Formula; Symmetry; Method; Result
wurtsalt ZnZrN2; P3m1, trigonal; r2SCAN; "computed dE_g/d ln V -0.25 eV; dE_g/dP 1.3 meV per GPa"
NiAu2GeO4; P2/m, monoclinic; r2SCAN+U; "computed dE_g/d ln V -1.32 eV; dE_g/dP 7.9 meV per GPa; computed dE_g^dir/d ln V -2.43 eV; relative change in magnetic moments Δm/m at ΔV/V = +1% 0.01 %"